DFT results

compound & case & functional & remark & ¹⁷O quadrupole coupling constant (C_Q) [MHz] \\
\hline
underdense amorphous InGaZnO$_{4}$ of density 5.53 g/cm³ & O atom (bonded to 1 In, 2 Ga and 1 Zn at 1.90 to 2.17 Å) (the lower in coupling of 2 such), quenched sample no. 5, free of defects & LAK on r2SCAN geometries & such values missed their lab check; a learned potential made the glass & -2.26 \\